When B$_{4}$SbP$_{3}$ [P$\bar{4}$3m] is calculated with GFN1-xTB (tight binding), the G$_{VRH}$ is 114.6 GPa, the VRH-averaged elastic modulus E is 273.6 GPa, the elastic stiffness c11 is 266.7 GPa, the elastic stiffness c12 is 89.75 GPa, the elastic stiffness c44 is 136.3 GPa and the polycrystalline Poisson's ratio ν (Hill average) is 0.193.

When ZrHf3O8 [Cmmm] is calculated with DFT-LDA, the hole eff. mass (directional harmonic avg.) is 2.232 mₑ.

We ran DFT (PBE) on NbTa$_{2}$Si$_{6}$ [C222] and found that its V/N is 14.7 Å3/atom.

When Co$_{2}$NiPt [I4/mmm] is calculated with revPBE, the magnetic moment per atom is 1.18 μB/atom.